[TASK on r2SCAN geometries] Si3Ge in the P-4m2 structure with 6.25% substitution of Ge by N (7.5×10²⁰ cm⁻³), ordered alloy, periodic array of neutral dopants, at the undoped r2SCAN lattice, site symmetry m, no spin-orbit coupling (remark: not checked against measurements; another form is close in energy, and other methods may prefer it): fraction of the conduction band edge state on nitrogen = 2.4 %, energy of the minority-spin conduction band edge relative to the majority-spin edge = -0.184 eV
[ωB97M-V//ωB97X-D3(BJ)] gaseous MoO2Br2, name: dibromodioxomolybdenum (remark: not checked against measurements): vertical IP = 11.24 eV, adiabatic ionization potential = 10.97 eV, electron affinity (vertical) = 2.30 eV, EA_adiab = 2.90 eV